DFT results

[RPBE//rev-vdW-DF2] reaction cyclo[C(CF3)CHC(CF3)OSiHO]* → SiHOC(CF3)(CHC(CF3)(O))* on Rh(111): reaction barrier measured from the adsorbed reactant = 0.53 eV
[PBE0-D4//rev-vdW-DF2] sublimation 1/2 Zn2(C6H14NO)2(Et)2(s) → ZnC8H19NO(g) (C6H14NO has SMILES CC([O-])CCN(C)C), molecular crystal, space group P-1, 2 formula units per primitive cell (remark: the same calculation in rev-vdW-DF2 missed its lab check on differences between like compounds; the volume may be wrong, to judge by measurements): sublimation energy at 0 K without ZPE = 144.2 kJ mol⁻¹, latent heat of sublimation at 298 K = 140.0 kJ mol⁻¹
[DD-r2SCAN] diamond-cubic Ge, monovacancy (Vac_Ge), net spin 1 μB at charge -3 and 0 μB at charge -4 (remark: one charge would lose its carrier to a band): total mass-weighted distortion ΔQ (-3/-4) = 2.06 amu^½ Å, maximum atomic displacement between charge states -3 and -4 = 0.08 Å
[ωB97X-D3(BJ)] gaseous SnCl2(OMe)⁻, singlet, anion of: dichloro(methoxo)tin: Hirshfeld charge of the tin atom = 0.21 e, Hirshfeld net atomic charge on each chlorine = -0.40 e, sum of Hirshfeld atomic charges over the OCH3 ligand = -0.41 e
[transition-state theory on r2SCAN+rVV10 (no better than guessing on published processes)] bare Cu(111) versus amorphous Si3N4 with 4.3 F and 4.3 NH per nm², initial uptake of (cyclopentadienyl)tris(dimethylamido)hafnium with no inhibitor, precursor at 10 Pa (remark: this method missed its lab check on sticking probabilities; first steps on ideal surfaces, not a film's selectivity; one patch of a glass that a learned potential made; the limits are for a further step that takes 1 s or no time; the slab has a lower form; this approach missed its lab check on selectivity; uptake on Cu(111) may be too high; uptake on fluorinated Si3N4 may be too low): lower limit of log10 of the uptake rate on Cu(111) over that on fluorinated Si3N4 (150 °C) = 2.3, lower limit of log10 of the uptake rate on Cu(111) over that on fluorinated Si3N4 (250 °C) = 3.6, lower limit of log10 of the uptake rate on Cu(111) over that on fluorinated Si3N4 (350 °C) = 4.0, upper limit of log10 of the uptake rate on Cu(111) over that on fluorinated Si3N4 (150 °C) = 5.5, upper limit of log10 of the uptake rate on Cu(111) over that on fluorinated Si3N4 (250 °C) = 6.2, upper limit of log10 of the uptake rate on Cu(111) over that on fluorinated Si3N4 (350 °C) = 6.1
[LAK on r2SCAN geometries] amorphous InGaZnO_x (In/Ga/Zn molar ratio 3/1/1), O atom (bonded to 3 In and 1 Ga; 3.17 Å from the defect) at an O vacancy holding one H (charge +1; as H on metal; the missing O was bonded to 2 In and 1 Zn; nearest metals In at 1.8 Å, Zn at 1.9 Å, In at 2.1 Å, In at 3.3 Å and Zn at 3.4 Å) (remark: such values missed their lab check; a learned potential made the glass; includes a lasting rearrangement of the glass; the sign means little, as η is near 1): ¹⁷O quadrupole coupling C_Q (eQV_zz/h) = -0.74 MHz
[LAK on r2SCAN geometries] amorphous InGaZnO_x (In/Ga/Zn molar ratio 1/3/2), Zn atom (neighbours O at 1.93, 1.99, 2.06, 2.11 and 2.14 Å; nearest metal Ga at 2.81 Å; 4.71 Å from the defect) at an O vacancy (charge +1; the missing O was bonded to 2 Ga and 1 Zn; nearest metals Ga at 1.6 Å, Zn at 1.9 Å, Ga at 2.5 Å, Ga at 3.0 Å and In at 3.5 Å) (remark: not checked against measurements; a learned potential made the glass; it may ionize in a larger cell; the isotropic part lacks core polarization; this form is never the stable one in HSE06): contact hyperfine coupling to the Zn-67 nucleus = 23.2 MHz, smallest-magnitude principal value of the ⁶⁷Zn hyperfine tensor = 22.5 MHz, ⁶⁷Zn hyperfine tensor eigenvalue of second-largest magnitude = 22.7 MHz, ⁶⁷Zn HFC tensor principal value of greatest magnitude = 24.5 MHz
[ωB97M-V//ωB97X-D3(BJ)] gaseous SnFI3, name: fluorotriiodotin (remark: not checked against measurements; probably a little low, as the bonds to iodine come out too short): vertical electron affinity = 1.63 eV, VDE (anion) = 3.25 eV
[r2SCAN+rVV10 on rescaled rev-vdW-DF2 geometries] Al/Rh-terminated RhAl(110) with one Rh atom 4.3 Å below the surface replaced by Ti (remark: the same calculation in rev-vdW-DF2 missed its lab check on pure metals): substitutional energy of Ti at the Rh site (μ_Ti and μ_Rh from the pure solids) = 2.54 eV
[rev-vdW-DF2] reaction between adsorbed Al(CH3CH(CH2)CH3)3 and adsorbed TiBr4 yielding Al(CH3CH(CH2)CH3)3Br and TiBr3 adsorbates on aluminum-terminated Al3Ti(110) (remark: this method missed its lab check; the program warned about an electronic state): activation energy Ea (reference: reactants adsorbed separately) = 0.58 eV
[HSE06//r2SCAN+rVV10] rearranged hydroxyl-terminated (OH) hexagonal La2O3(0001) slab in which F atoms replace 0.8 OH groups per nm², 1.20 nm² cell: highest occupied energy level in the top half of the slab with respect to vacuum = -5.31 eV, E_LUMO − E_vac for the upper half of the slab = -0.77 eV
[r²SCAN] Al2Ca (Fd-3m, #227), vacancy-mediated Ca self-diffusion jump, 3.46 Å jump with fractional vector 0.25, 0.25, 0.25 (remark: not checked against measurements): migration barrier = 0.67 eV